Calculated properties

| Crystal | Case | Theory | Remark | Transition level above valence band of amorphous HfO2 (+2/+1) [eV] |
|---|---|---|---|---|
| an O vacancy with added 2 F near the interface of amorphous HfO2 on amorphous SiO2 | 2.7 Å into the amorphous HfO2 from interface 1 | TASK | one site in one model; a metastable level in HSE06; involves a charge at which the stack's own anions bond to each other; the same calculation in HSE06 missed its lab check | 1.66 |